Calculated properties

crystal	system	method	remark	Zn 2p XPS binding energy shift vs. the mean over Zn atoms in the defect-free film [eV]
In-Ga-Zn oxide (amorphous, 3:1:1 metal atomic ratio)	Zn atom (neighbours O at 1.98, 2.02 and 2.05 Å; H at 1.63 Å; nearest metal Ga at 2.90 Å; 1.63 Å from the defect) at interstitial H (charge -1; as H on metal; nearest metals Zn at 1.6 Å, Ga at 1.8 Å, In at 3.1 Å, In at 3.3 Å and In at 3.3 Å)	r²SCAN ΔSCF	not checked against measurements; a learned potential made the glass; usually not the lowest form at this charge; without the cell's charged background, about 0.2 eV higher per unit of positive charge	0.06